Formula; Symmetry; Case; Functional; Surface energy per unit area [J/m²]; measured
ZnTe; F-43m; (110) surface, 17.1 Å film; LDA; 0.42; surface energy = 0.56 J/m² ((110) face, fracture energy, fracture experiments)